Simulation summary

Ca2F3Cl [R3m], (11-20) surface, 3.9 Å film
functional: WC
computed smallest direct gap: 5.869 eV